Calculated properties

| Formula | System | Theory | Remark | Lower limit of log10(R$_{nitrided}$ Si/R_SiOCH) at 250 °C | Lower limit of log10(R$_{nitrided}$ Si/R_SiOCH) at 350 °C | log10 uptake-rate ratio of nitrided Si to SiOCH, upper limit, at 250 °C | log10 uptake-rate ratio of nitrided Si to SiOCH, upper limit, at 350 °C |
|---|---|---|---|---|---|---|---|
| Si(100)-(2×1), with one NH2 and one H on each dimer, and every NH2 on the same side of the row versus methylated amorphous SiO2 (a model of SiOCH), with 2.8 Si-CH3 and 1.4 OH per nm² | initial uptake of tricarbonyl(2,3-dimethylbutadiene)ruthenium with no inhibitor, precursor at 10 Pa | transition-state theory on r2SCAN+rVV10 (no better than guessing on published processes) | this method missed its lab check on sticking probabilities; first steps on ideal surfaces, not a film's selectivity; one patch of a glass that a learned potential made; the limits are for a further step that takes 1 s or no time; the slab may have a lower form; this approach missed its lab check on selectivity; uptake on SiOCH may be too low | -3.5 | -2.7 | -1.9 | 0.0 |